Relaxed structures from a DFT study of Cr on B's site in BAs (F-43m)

They can include metastable forms and reference structures, such as a clean host or a free molecule. Learned potentials proposed many of the starting structures, and made any amorphous part.

A periodic cell (As128B127Cr, charge +1, net moment 2 μB), relaxed in r2SCAN:
256
Lattice="-9.569 9.569 9.569 9.569 -9.569 9.569 9.569 9.569 -9.569" pbc="T T T"
B 9.527 7.133 -7.134
As 8.355 5.951 -5.951
B 9.571 4.77 -4.77
B 7.169 7.181 -4.779
As 8.37 3.58 -3.58
As 13.156 3.587 -3.587
As 5.975 5.98 -3.585
As 10.762 5.974 -3.579
As 8.364 8.374 -3.579
As 5.977 10.766 -3.588
B 4.787 2.397 -2.397
B 9.571 2.389 -2.389
B 14.355 2.39 -2.39
B 7.177 4.786 -2.392
B 11.963 4.781 -2.387
B 4.782 7.18 -2.391
B 9.568 7.178 -2.389
B 7.171 9.573 -2.388
B 4.783 11.961 -2.392
As 3.587 1.204 -1.204
As 8.374 1.196 -1.196
As 13.154 1.196 -1.197
As 5.981 3.592 -1.197
As 10.764 3.587 -1.194
As 3.588 5.984 -1.197
As 8.372 5.982 -1.195
As 1.194 8.373 -1.196
As 5.978 8.374 -1.194
As 3.587 10.764 -1.197
B 4.802 0.021 -0.021
B 9.57 0 0
B 14.35 0.001 -0.001
B 2.411 2.422 -0.011
B 7.181 2.398 -0.004
B 11.96 2.393 0
B -0.001 4.788 -0.001
B 4.793 4.795 -0.002
B 9.569 4.786 -0.001
B 2.391 7.178 -0.001
B 7.178 7.181 0
B -0.001 9.568 0
B 4.782 9.57 0.001
B 2.39 11.958 -0.001
Cr 1.029 -1.029 1.029
As 3.656 -1.189 1.189
As 8.374 -1.195 1.195
As 13.154 -1.195 1.195
As 17.832 -1.227 1.227
As 5.989 1.205 1.195
As 10.764 1.196 1.195
As 15.538 1.204 1.194
As 1.226 1.305 1.226
As 3.6 3.607 1.196
As 8.374 3.591 1.195
As 13.153 3.591 1.195
As 1.195 5.984 1.195
As 5.984 5.987 1.195
As 10.764 5.982 1.195
As -1.196 8.373 1.195
As 3.586 8.374 1.195
As 8.373 8.374 1.196
As 1.195 10.763 1.195
As 5.981 10.763 1.195
As 3.594 13.148 1.193
As 1.189 15.481 1.189
B 4.801 -2.407 2.407
B 9.57 -2.391 2.391
B 14.348 -2.392 2.392
B 2.435 0.041 2.435
B 7.179 0.001 2.39
B 11.959 0.001 2.391
B 16.715 0.011 2.411
B -0.012 2.422 2.411
B 4.79 2.4 2.388
B 9.568 2.391 2.388
B 14.347 2.396 2.393
B 2.392 4.79 2.392
B 7.178 4.787 2.389
B 11.958 4.786 2.39
B -0.001 7.178 2.391
B 4.783 7.179 2.39
B 9.568 7.178 2.391
B 2.39 9.568 2.391
B 7.176 9.569 2.391
B -0.001 11.958 2.39
B 4.787 11.956 2.395
B 2.407 14.337 2.407
As 3.593 -3.593 3.593
As 8.374 -3.586 3.586
As 13.153 -3.588 3.588
As 5.989 -1.193 3.595
As 10.764 -1.195 3.587
As 15.531 -1.196 3.601
As -1.204 1.204 3.587
As 3.618 1.214 3.618
As 8.374 1.197 3.587
As 13.154 1.197 3.588
As 1.195 3.607 3.601
As 5.984 3.593 3.589
As 10.764 3.585 3.582
As -1.197 5.984 3.588
As 3.588 5.985 3.588
As 8.372 5.981 3.585
As 1.195 8.374 3.587
As 5.977 8.374 3.585
As -1.197 10.764 3.587
As 3.586 10.763 3.586
As 1.193 13.148 3.595
As 1.189 -1.189 3.656
B 4.789 -4.79 4.79
B 9.571 -4.78 4.78
B 14.351 -4.783 4.783
B 2.407 -2.407 4.801
B 7.182 -2.395 4.787
B 11.959 -2.39 4.783
B -0.021 0.021 4.803
B 4.798 -0.002 4.799
B 9.568 -0.001 4.783
B 14.342 0.002 4.793
B -2.397 2.397 4.787
B 2.387 2.4 4.79
B 7.177 2.392 4.783
B 11.957 2.391 4.782
B -0.002 4.795 4.793
B 4.782 4.786 4.783
B 9.567 4.776 4.773
B -2.392 7.18 4.782
B 2.389 7.179 4.783
B 7.172 7.176 4.778
B 0 9.57 4.783
B 4.78 9.566 4.78
B -2.392 11.961 4.783
B 2.394 11.956 4.787
As 8.37 -5.974 5.974
As 13.155 -5.978 5.978
As 5.982 -3.588 5.982
As 10.764 -3.585 5.978
As 3.594 -1.193 5.99
As 8.375 -1.195 5.982
As 13.151 -1.195 5.984
As 1.195 1.205 5.99
As 5.988 1.199 5.988
As 10.763 1.194 5.978
As -1.197 3.592 5.981
As 3.589 3.593 5.984
As 8.372 3.588 5.977
As 13.158 3.585 5.976
As -3.585 5.98 5.976
As 1.195 5.987 5.984
As 5.978 5.983 5.978
As 10.764 5.968 5.962
As -1.195 8.374 5.978
As 3.584 8.374 5.978
As 8.365 8.375 5.97
As -3.588 10.766 5.977
As 1.195 10.763 5.982
As 5.973 10.768 5.974
B 9.557 7.158 7.147
B 9.569 -7.175 7.175
B 7.179 -4.786 7.179
B 11.961 -4.778 7.173
B 4.787 -2.395 7.182
B 9.569 -2.392 7.176
B 2.39 0.001 7.18
B 7.179 -0.002 7.18
B 11.957 0 7.178
B -0.004 2.398 7.181
B 4.783 2.392 7.177
B 9.565 2.388 7.171
B -2.392 4.786 7.177
B 2.388 4.787 7.178
B 7.172 4.782 7.172
B 11.956 4.778 7.169
B -4.779 7.181 7.169
B -0.001 7.181 7.178
B 4.778 7.176 7.173
B -2.388 9.573 7.171
B 2.391 9.569 7.176
B 7.175 9.568 7.175
As 8.341 -8.342 8.341
As 5.973 -5.974 8.37
As 10.762 -5.97 8.365
As 3.586 -3.586 8.375
As 8.372 -3.586 8.372
As 1.195 -1.195 8.375
As 5.981 -1.195 8.375
As -1.196 1.196 8.374
As 3.587 1.197 8.374
As 8.373 1.195 8.373
As -3.581 3.58 8.37
As 1.194 3.591 8.375
As 5.977 3.588 8.372
As 10.764 3.579 8.364
As -5.951 5.951 8.355
As -1.195 5.982 8.372
As 3.585 5.981 8.372
As 8.365 5.982 8.365
As -3.58 8.374 8.364
As 1.195 8.374 8.373
As 5.969 8.375 8.365
B 9.548 4.766 9.548
B -7.134 7.134 9.528
B 7.175 -7.175 9.57
B 4.78 -4.78 9.572
B 2.39 -2.391 9.57
B 7.176 -2.392 9.569
B -0.001 0 9.57
B 4.782 -0.001 9.568
B -2.39 2.389 9.571
B 2.388 2.391 9.568
B 7.171 2.388 9.565
B -4.771 4.77 9.571
B -0.001 4.786 9.569
B 4.773 4.776 9.567
B -2.39 7.178 9.568
B 2.39 7.178 9.568
B 7.146 7.158 9.558
As 8.365 -5.97 10.763
As 5.977 -3.585 10.764
As 3.586 -1.195 10.764
As 1.194 1.196 10.765
As 5.978 1.194 10.764
As -1.194 3.587 10.764
As 3.582 3.585 10.764
As 8.364 3.579 10.764
As -3.58 5.974 10.762
As 1.195 5.982 10.764
As 5.962 5.968 10.765
B 7.172 -4.778 11.962
B 4.783 -2.39 11.959
B 2.391 0.001 11.96
B 7.178 0 11.957
B 0 2.393 11.96
B 4.782 2.391 11.958
B -2.387 4.781 11.964
B 2.39 4.786 11.959
B 7.169 4.778 11.957
As 5.978 -5.978 13.155
As 3.588 -3.588 13.153
As 1.195 -1.195 13.154
As 5.984 -1.195 13.151
As -1.197 1.196 13.154
As 3.588 1.197 13.154
As -3.587 3.587 13.157
As 1.195 3.591 13.154
As 5.975 3.585 13.158
B 2.392 -2.392 14.348
B -0.001 0.001 14.35
B 4.793 0.002 14.342
B 2.392 2.396 14.347
B 4.782 -4.783 14.352
B -2.39 2.39 14.355
As 3.6 -1.196 15.531
As 1.193 1.204 15.539
B 2.411 0.011 16.716
As 1.226 -1.226 17.833

A periodic cell (As128B127Cr, charge +1, net moment 2 μB), relaxed in HSE06:
256
Lattice="-9.5425 9.5425 9.5425 9.5425 -9.5425 9.5425 9.5425 9.5425 -9.5425" pbc="T T T"
As 8.205 8.205 -8.206
B 9.552 7.113 -7.113
B 7.113 9.553 -7.113
As 8.345 5.932 -5.932
As 5.932 8.345 -5.932
B 4.771 4.771 -4.771
B 9.546 4.753 -4.753
B 7.154 7.154 -4.763
B 4.753 9.546 -4.753
As 3.578 3.578 -3.578
As 8.349 3.569 -3.569
As 13.115 3.582 -3.582
As 5.961 5.961 -3.573
As 10.734 5.962 -3.574
As 3.569 8.35 -3.569
As 8.348 8.348 -3.573
As 5.962 10.735 -3.574
As 3.581 13.115 -3.582
B 4.777 2.388 -2.389
B 9.543 2.381 -2.381
B 14.305 2.388 -2.388
B 2.388 4.778 -2.389
B 7.159 4.771 -2.384
B 11.926 4.772 -2.383
B 4.771 7.16 -2.384
B 9.543 7.156 -2.384
B 2.38 9.543 -2.381
B 7.156 9.543 -2.384
B 4.772 11.926 -2.383
B 2.388 14.305 -2.388
As 3.592 1.194 -1.194
As 8.35 1.191 -1.191
As 13.116 1.194 -1.194
As 1.194 3.592 -1.194
As 5.969 3.581 -1.192
As 10.734 3.578 -1.192
As 3.581 5.969 -1.192
As 8.351 5.965 -1.192
As 1.191 8.35 -1.191
As 5.964 8.351 -1.192
As 3.578 10.734 -1.192
As 1.194 13.116 -1.194
Cr 0 0 0
B 4.779 0 0
B 9.542 0 0
B 14.306 0 0
B 2.43 2.43 -0.01
B 7.159 2.386 0
B 11.926 2.386 0
B 0 4.779 0
B 4.789 4.79 -0.004
B 9.542 4.771 0
B 2.386 7.159 -0.001
B 7.162 7.162 -0.001
B 0 9.542 0
B 4.771 9.542 0
B 2.386 11.926 0
B 0 14.306 0
As 3.592 -1.194 1.194
As 8.35 -1.191 1.191
As 13.116 -1.194 1.194
As 5.969 1.194 1.194
As 10.734 1.191 1.191
As 15.493 1.194 1.194
As -1.194 3.592 1.194
As 3.61 3.61 1.198
As 8.351 3.578 1.192
As 13.116 3.581 1.192
As 1.194 5.969 1.194
As 5.973 5.974 1.193
As 10.734 5.965 1.192
As -1.191 8.35 1.191
As 3.578 8.351 1.192
As 8.351 8.352 1.192
As 1.191 10.735 1.191
As 5.964 10.734 1.192
As -1.194 13.116 1.194
As 3.581 13.116 1.192
As 1.194 15.493 1.194
As 1.337 1.337 1.337
B 4.777 -2.388 2.388
B 9.543 -2.381 2.38
B 14.305 -2.388 2.388
B 2.429 -0.01 2.43
B 7.159 0 2.386
B 11.926 0 2.386
B -0.01 2.43 2.43
B 4.78 2.388 2.388
B 9.541 2.381 2.38
B 14.307 2.389 2.388
B -2.389 4.778 2.388
B 2.388 4.78 2.388
B 7.158 4.772 2.383
B 11.925 4.771 2.384
B -0.001 7.159 2.386
B 4.772 7.159 2.383
B 9.542 7.156 2.383
B -2.381 9.543 2.38
B 2.38 9.542 2.38
B 7.156 9.542 2.383
B 0 11.926 2.386
B 4.771 11.925 2.384
B -2.388 14.305 2.388
B 2.388 14.307 2.388
As 3.578 -3.578 3.578
As 8.349 -3.569 3.569
As 13.115 -3.582 3.581
As 1.194 -1.194 3.592
As 5.969 -1.192 3.581
As 10.734 -1.192 3.578
As -1.194 1.194 3.592
As 3.61 1.198 3.61
As 8.351 1.192 3.578
As 13.116 1.192 3.581
As -3.578 3.578 3.578
As 1.198 3.61 3.61
As 5.97 3.582 3.581
As 10.735 3.569 3.569
As -1.192 5.969 3.581
As 3.581 5.97 3.581
As 8.35 5.962 3.574
As -3.569 8.35 3.569
As 1.192 8.351 3.578
As 5.962 8.35 3.574
As -1.192 10.734 3.578
As 3.569 10.735 3.569
As -3.582 13.115 3.581
As 1.192 13.116 3.581
B 4.771 -4.771 4.771
B 9.546 -4.753 4.753
B 2.388 -2.388 4.777
B 7.16 -2.384 4.771
B 11.926 -2.383 4.772
B 0 0 4.779
B 4.789 -0.004 4.789
B 9.542 0 4.771
B -2.389 2.388 4.777
B 2.388 2.388 4.78
B 7.158 2.383 4.772
B 11.925 2.384 4.771
B -4.771 4.771 4.771
B -0.004 4.789 4.789
B 4.772 4.772 4.772
B 9.538 4.753 4.753
B -2.384 7.16 4.771
B 2.383 7.159 4.772
B 7.154 7.154 4.765
B -4.753 9.546 4.753
B 0 9.542 4.771
B 4.753 9.539 4.753
B -2.383 11.926 4.772
B 2.384 11.925 4.771
As 8.345 -5.932 5.932
As 10.74 5.932 5.932
As -5.932 8.345 5.932
As 5.932 10.74 5.932
As 5.961 -3.573 5.961
As 10.734 -3.574 5.962
As 3.581 -1.192 5.969
As 8.351 -1.192 5.964
As 1.194 1.194 5.969
As 5.973 1.193 5.973
As 10.734 1.192 5.964
As -1.192 3.581 5.969
As 3.581 3.582 5.97
As 8.35 3.574 5.962
As -3.573 5.961 5.961
As 1.193 5.974 5.973
As 5.964 5.964 5.964
As 8.349 8.349 5.95
As -1.192 8.351 5.964
As 3.573 8.35 5.962
As -3.574 10.735 5.962
As 1.191 10.734 5.964
B 9.552 -7.113 7.113
B 9.532 7.113 7.113
B 7.113 9.532 7.113
B -7.113 9.553 7.113
B 7.154 -4.763 7.154
B 4.771 -2.384 7.16
B 9.543 -2.383 7.156
B 2.386 0 7.159
B 7.162 -0.001 7.162
B -0.001 2.386 7.159
B 4.772 2.383 7.158
B 9.542 2.383 7.156
B -2.384 4.771 7.16
B 2.383 4.772 7.158
B 7.154 4.765 7.154
B -4.763 7.154 7.154
B -0.001 7.162 7.162
B 4.765 7.154 7.154
B -2.384 9.543 7.156
B 2.383 9.542 7.156
As 8.205 -8.205 8.205
As -8.206 8.206 8.205
As 5.932 -5.932 8.345
As 3.569 -3.569 8.35
As 8.348 -3.573 8.348
As -3.569 3.569 8.35
As -5.932 5.932 8.345
As 8.349 5.95 8.349
As -3.573 8.348 8.348
As 5.95 8.349 8.349
As 1.191 -1.191 8.35
As 5.964 -1.192 8.351
As -1.191 1.191 8.35
As 3.578 1.192 8.351
As 8.351 1.192 8.351
As 1.192 3.578 8.351
As 5.962 3.574 8.35
As -1.192 5.965 8.351
As 3.574 5.962 8.35
As 1.192 8.352 8.351
B 4.753 -4.753 9.546
B 2.38 -2.381 9.543
B 7.156 -2.383 9.543
B 0 0 9.542
B 4.771 0 9.542
B -2.381 2.381 9.543
B 2.38 2.381 9.541
B 7.156 2.383 9.542
B -4.753 4.753 9.546
B 0 4.771 9.542
B 4.753 4.753 9.539
B 7.113 7.113 9.532
B -2.384 7.156 9.543
B 2.383 7.156 9.542
B 7.113 -7.113 9.552
B -7.113 7.113 9.552
As 5.962 -3.574 10.735
As 3.578 -1.192 10.734
As 1.191 1.191 10.734
As 5.964 1.192 10.734
As -1.192 3.578 10.734
As 3.569 3.569 10.735
As 5.932 5.932 10.74
As -3.574 5.962 10.734
As 1.191 5.965 10.734
B 4.772 -2.383 11.926
B 2.386 0 11.926
B 0 2.386 11.926
B 4.771 2.384 11.925
B -2.383 4.772 11.926
B 2.384 4.771 11.925
As 3.581 -3.582 13.115
As 1.194 -1.194 13.116
As -1.194 1.194 13.116
As 3.581 1.192 13.116
As -3.582 3.582 13.115
As 1.192 3.581 13.116
B 2.388 -2.388 14.305
B 0 0 14.306
B -2.388 2.388 14.305
B 2.388 2.388 14.307
As 1.194 1.194 15.493

A periodic cell (As128B127Cr, net moment 3 μB), relaxed in HSE06:
256
Lattice="-9.5425 9.5425 9.5425 9.5425 -9.5425 9.5425 9.5425 9.5425 -9.5425" pbc="T T T"
B 4.769 4.769 -4.77
B 7.151 7.151 -4.766
As 3.579 3.579 -3.577
As 8.351 3.566 -3.568
As 13.117 3.58 -3.58
As 5.961 5.961 -3.574
As 10.734 5.965 -3.583
As 8.349 8.349 -3.582
As 3.566 8.351 -3.568
As 5.964 10.734 -3.583
As 3.58 13.118 -3.58
B 4.783 2.391 -2.389
B 9.543 2.379 -2.379
B 14.308 2.387 -2.386
B 2.391 4.784 -2.389
B 7.163 4.772 -2.385
B 11.926 4.774 -2.387
B 4.772 7.163 -2.385
B 9.544 7.158 -2.389
B 2.379 9.543 -2.379
B 7.158 9.544 -2.389
B 4.774 11.927 -2.387
B 2.387 14.308 -2.386
As 3.597 1.206 -1.194
As 8.351 1.19 -1.189
As 13.117 1.193 -1.193
As 1.205 3.597 -1.194
As 5.975 3.587 -1.191
As 10.735 3.58 -1.193
As 3.587 5.975 -1.191
As 8.354 5.968 -1.194
As 1.19 8.351 -1.189
As 5.968 8.354 -1.194
As 3.579 10.735 -1.193
As 1.193 13.117 -1.193
B 4.78 0.005 -0.001
B 9.542 0 0.002
B 7.162 2.389 0.001
B 11.926 2.387 0
B 2.499 2.499 -0.012
B 0.005 4.78 -0.001
B 4.819 4.819 -0.001
B 9.544 4.774 -0.001
B 2.388 7.162 0.001
B 7.173 7.173 -0.001
B 0 9.542 0.002
B 4.773 9.544 -0.001
B 2.387 11.926 0
Cr -0.001 -0.001 0.212
As 3.587 -1.188 1.19
As 8.35 -1.193 1.192
As 5.971 1.197 1.194
As 10.734 1.192 1.192
As 15.497 1.187 1.19
As -1.188 3.587 1.19
As 8.353 3.581 1.193
As 13.118 3.58 1.193
As 3.651 3.652 1.193
As 1.197 5.971 1.194
As 5.992 5.992 1.194
As 10.735 5.966 1.193
As -1.193 8.35 1.192
As 3.581 8.353 1.193
As 8.357 8.357 1.194
As 1.192 10.735 1.192
As 5.966 10.735 1.193
As 3.58 13.118 1.193
As 1.187 15.497 1.19
As 1.425 1.425 1.3
B 4.774 -2.384 2.384
B 9.541 -2.383 2.383
B 2.437 0.018 2.416
B 7.159 0 2.386
B 11.925 0 2.386
B 16.647 -0.018 2.416
B 0.017 2.437 2.416
B 4.788 2.398 2.388
B 9.543 2.383 2.383
B 14.31 2.384 2.384
B -2.384 4.775 2.384
B 2.398 4.788 2.388
B 7.165 4.778 2.386
B 11.927 4.771 2.386
B 0 7.16 2.386
B 4.778 7.165 2.386
B 9.544 7.159 2.387
B -2.384 9.541 2.383
B 2.383 9.543 2.383
B 7.158 9.545 2.387
B 0 11.925 2.386
B 4.771 11.927 2.386
B 2.384 14.31 2.384
B -0.018 16.647 2.416
As 8.349 -3.573 3.573
As 13.109 -3.585 3.583
As 1.183 -1.184 3.563
As 5.968 -1.192 3.58
As 10.733 -1.192 3.578
As 15.468 -1.2 3.609
As -1.184 1.183 3.563
As 3.616 1.199 3.609
As 8.351 1.192 3.578
As 13.116 1.192 3.58
As 1.199 3.616 3.609
As 5.975 3.585 3.583
As 10.735 3.572 3.573
As -1.192 5.968 3.58
As 3.584 5.975 3.583
As 8.354 5.965 3.58
As -3.573 8.35 3.573
As 1.192 8.351 3.578
As 5.965 8.354 3.58
As -1.192 10.733 3.578
As 3.572 10.735 3.573
As 1.191 13.117 3.58
As -1.2 15.468 3.609
B 4.769 -4.769 4.769
B 9.542 -4.758 4.761
B 2.381 -2.381 4.759
B 7.158 -2.385 4.771
B 11.923 -2.383 4.773
B 0 0 4.767
B 4.794 0.001 4.79
B 9.542 0 4.771
B 14.29 -0.001 4.79
B -2.381 2.381 4.759
B 2.39 2.391 4.777
B 7.161 2.383 4.773
B 11.926 2.384 4.771
B -4.77 4.769 4.769
B 0.001 4.794 4.79
B 4.773 4.773 4.772
B 9.542 4.758 4.761
B -2.385 7.158 4.771
B 2.383 7.162 4.773
B 7.156 7.157 4.771
B -4.759 9.542 4.761
B 0 9.542 4.771
B 4.758 9.542 4.761
B -2.384 11.923 4.773
B 2.384 11.926 4.771
B -0.001 14.291 4.79
As 8.351 -5.943 5.949
As 10.733 5.942 5.949
As -5.943 8.351 5.949
As 5.942 10.733 5.949
As 5.961 -3.575 5.962
As 10.734 -3.573 5.963
As 3.577 -1.192 5.96
As 8.35 -1.192 5.965
As 1.193 1.193 5.961
As 5.976 1.191 5.975
As 10.734 1.192 5.965
As -1.192 3.578 5.96
As 3.581 3.581 5.969
As 8.35 3.572 5.963
As -3.576 5.962 5.962
As 1.191 5.976 5.975
As 5.963 5.963 5.966
As 8.348 8.348 5.964
As -1.192 8.35 5.965
As 3.572 8.35 5.963
As -3.573 10.734 5.963
As 1.192 10.734 5.965
B 9.548 -7.126 7.135
B 9.536 7.126 7.135
B -7.126 9.549 7.135
B 7.126 9.536 7.135
B 7.155 -4.766 7.157
B 4.767 -2.384 7.155
B 9.542 -2.383 7.158
B 2.384 -0.002 7.153
B 7.163 -0.001 7.163
B -0.002 2.384 7.153
B 4.77 2.379 7.157
B 9.542 2.383 7.158
B -2.385 4.768 7.155
B 2.379 4.77 7.157
B 7.151 4.759 7.154
B -4.767 7.155 7.157
B -0.001 7.163 7.164
B 4.758 7.151 7.154
B -2.384 9.542 7.158
B 2.383 9.542 7.158
As 3.571 -3.572 8.349
As 8.349 -3.575 8.35
As 1.191 -1.192 8.348
As 5.962 -1.193 8.349
As -1.192 1.191 8.348
As 3.574 1.188 8.349
As -3.572 3.571 8.349
As 1.188 3.574 8.349
As 8.336 5.945 8.349
As -1.193 5.963 8.349
As -3.575 8.349 8.35
As 5.945 8.337 8.349
As 5.945 -5.945 8.35
As 8.352 1.191 8.353
As 5.954 3.567 8.351
As -5.946 5.945 8.35
As 3.567 5.955 8.351
As 1.191 8.352 8.353
B 7.132 -7.133 9.543
B 4.758 -4.759 9.543
B 2.381 -2.382 9.542
B 7.155 -2.384 9.542
B 0 0 9.541
B 4.768 -0.002 9.542
B -2.382 2.382 9.542
B 2.368 2.369 9.541
B 7.153 2.38 9.543
B 4.722 4.723 9.541
B -4.759 4.759 9.543
B -0.003 4.769 9.542
B 9.537 4.762 9.541
B 7.043 7.043 9.53
B -7.133 7.132 9.543
B -2.385 7.155 9.542
B 2.38 7.154 9.543
B 4.762 9.537 9.541
As 5.962 -3.576 10.735
As 3.576 -1.193 10.736
As 1.185 1.185 10.736
As 5.961 1.189 10.735
As 3.549 3.55 10.736
As -1.194 3.576 10.736
As 8.345 3.571 10.737
As 5.89 5.89 10.735
As -3.576 5.962 10.735
As 1.189 5.961 10.735
As 3.571 8.345 10.737
As 8.116 8.116 10.844
B 4.771 -2.385 11.928
B 2.383 -0.002 11.929
B -0.003 2.384 11.929
B 4.764 2.377 11.928
B -2.385 4.771 11.928
B 2.377 4.764 11.928
B 7.144 4.754 11.931
B 4.754 7.144 11.931
As 5.965 -5.966 13.115
As 3.579 -3.58 13.121
As 1.193 -1.194 13.124
As -1.194 1.193 13.124
As 3.577 1.188 13.122
As -3.58 3.579 13.121
As 1.188 3.577 13.122
As 5.957 3.567 13.126
As -5.966 5.966 13.115
B 2.386 -2.387 14.315
B 0 0 14.316
B -2.387 2.387 14.315
B 2.385 2.386 14.314
As 1.194 1.195 15.506
As 1.272 -1.273 17.799
As -1.273 1.273 17.799
